At the DFT-r2SCAN level, Hf<sub>3</sub>N<sub>5</sub>TiZr [Imm2] (under biaxial strain of +1.5% in the (001) plane) shows a maximum first-shell bond length around zirconium of 2.311 Å and an ε<sub>zz</sub> (z normal to the (001) plane) of -1.002 %.
At the SevenNet-0 (machine-learned potential) level, Ag<sub>5</sub>In<sub>3</sub>O<sub>4</sub> [Pm] (remark: without LO-TO splitting) shows a highest phonon wavenumber at q = 0 (without LO–TO splitting) of 486 cm-1.